Calculated properties

[PET-OMAD-S (machine-learned potential)] Si2S3O (C2), +2% biaxial strain in the (010) plane: average volume per atom = 21.0 Å3/atom
[r2SCAN] ordered Hf0.5Ti2.5MoGa2 (C2/m, no. 12): lowest optical phonon frequency at Γ (imaginary shown as negative) = 82.98 cm-1